Computed values

Calculations on Ni6ZnGa5 (space group No. 164) with r2SCAN meta-GGA yield a density of 8.93 g/cc, an E_compound − E_competing phases of 29 meV atom⁻¹, a cohesive energy (E_coh) of 3.99 eV per atom and a density of states at the Fermi energy of 0.44 per eV per atom.